Calculated properties

Q: What does DFT-PBE give for AuScHf2O6 (Pmm2)?
A: The calculated band gap is 1.48 eV.

Task: estimate the DFT-PBE result for Li3OCl (Pm-3m) (+1.5% biaxial strain in the (111) plane).
Answer: total energy per atom referenced to zero strain 2.136 meV per atom and average in-plane normal stress (+ tensile, − compressive) 1.819 GPa

Q: What does DFT-PBE give for ordered Ta₀.₅Nb₀.₅VO₅ (#6) (remark: doubtful)?
A: The electron effective mass m* is 1.75 m₀.

Task: estimate the PBE+D3(BJ) result for ordered Mg₀.₃₇₅Cd₀.₂₅Zn₀.₃₇₅S (#35) (using the Mg₃Cd₂Zn₃Se₈ cell parameters).
Answer: directional harmonic mean hole mass ⟨1/m_h*⟩⁻¹ 0.463 m₀

Task: estimate the DFT-PBE result for CuGaSSe (#25) (+1% isotropic strain within the (001) plane).
Answer: distance from sulfur to the furthest atom in its first coordination sphere 2.385 Å and strain along the (001) plane normal -1.152 %

Task: estimate the DFT-PBEsol result for ordered Ge₀.₅Sn₂.₅N₄ (#6).
Answer: mass density 5.911 g/cm^3, mean distance to the closest neighbouring atom 1.978 Å, lattice parameter a 8.563 Å, lattice constant b 3.370 Å, cell parameter along the c axis 8.679 Å and angle β between the conventional lattice vectors a and c 119.2 °

Q: What does DFT-PBE give for HfZrGe2 (P4/mmm)?
A: The Debye temperature Θ_D from the average sound velocity is 290.9 K.

Task: estimate the PBE+U result for InFeO3 (Cmcm).
Answer: maximum local spin moment 4.240 μB

Q: What does SevenNet-0 (machine-learned potential) give for InAlO₃ (#155) ([0001] axis strained uniaxially by +2.25%)?
A: The average volume per atom is 11.0 Å³/atom.

Task: estimate the MACE-MPA-0+D3(BJ) (machine-learned potential) result for α-titanium nitride bromide (uniaxial [001] strain of -4.5%, laterally clamped).
Answer: lowest zone-center optical phonon frequency (negative if imaginary) 84.32 cm-1

Q: What does DFT (LDA) give for indium(III) arsenide?
A: The G_VRH is 28.11 GPa, the VRH-averaged elastic modulus E is 72.85 GPa and the relative energy vs. the wurtzite polymorph is -9.20 meV per atom.
Experimentally, InAs (F-43m) has a shear modulus of 28 GPa and a Young's modulus of 76 GPa (polycrystal).

Task: estimate the DFT-PBEsol result for MnSnTa2O8 (C2/m) (+0.8% biaxial strain in the (100) plane).
Answer: maximum local spin moment 4.324 μB, total energy per atom referenced to zero strain 0.559 meV per atom and average in-plane normal stress (+ tensile, − compressive) 0.918 GPa

Task: estimate the DFT (LDA) result for HfOS (P213).
Answer: calculated band gap 2.59 eV

Task: estimate the DFT-PBE result for MgZn₂O₃ (#44) (uniaxial [010] strain of +2%, laterally clamped).
Answer: total energy per atom referenced to zero strain 2.778 meV per atom and stress along the uniaxial loading direction (positive for tension) 3.873 GPa

Q: What does PET-OMAD-S (machine-learned potential) give for ordered GaP₀.₂₅As₀.₂₅Sb₀.₅ (#160)?
A: The compression modulus is 57 GPa.

Q: What does DFT-PBEsol give for Zn₃InScO₆ (#160) (uniaxial [112̄0] strain of +3%, laterally clamped)?
A: The electron effective mass m* is 0.25 m₀.